First-principles data

compound & symmetry & system & functional & remark & result \\
\hline
monoclinic Ge$_{5}$Si$_{2}$C & Pm & Al replacing Ge (Al$_\text{Ge}$) (site 4 of 5), 10% Al-doped & LDA & - & density of states within about 0.4 eV of the Fermi level 0.194 states/eV per atom \\
tetragonal intermetallic Fe$_{5}$Co$_{2}$Rh & I4/mmm & - & LDA & - & energy of formation 0.1 eV per atom \\
orthorhombic intermetallic Zn$_{3}$In (010) surface & Cmcm & slab thickness = 12.6 Å & HSE06 & - & density of states within about 0.2 eV of the Fermi level 0.265 states/eV per atom \\
hexagonal intermetallic CrRu$_{3}$ & P6$_{3}$/mmc & - & r2SCAN & - & volume 13 Å³ per atom \\
GdVO4 & I41/amd & - & r2SCAN & - & calculated widest gap near the Fermi level 3.313 eV; calculated gap between filled and empty levels 3.313 eV \\
monoclinic intermetallic Ca$_{2}$MgNi$_{2}$ & C2/m & Mn replacing Mg (Mn$_\text{Mg}$), 1-in-7 replacement & HSE06 & - & density of states within about 0.4 eV of the Fermi level 0.345 states/eV per atom; spin polarisation near the Fermi level -1.97 %; net spin moment of the cell 4.86 μB; largest spin moment on one atom 4.192 μB \\
hexagonal intermetallic Ba$_{5}$Cd$_{6}$ & P$\bar{6}$m2 & - & PET-OMat-S (machine-learned potential) & - & bulk modulus 19 GPa \\
orthorhombic intermetallic Pd$_{5}$Ag (010) surface & Cmmm & slab thickness = 5.9 Å & HSE06 & doubtful & density of states within about 0.2 eV of the Fermi level 0.718 states/eV per atom \\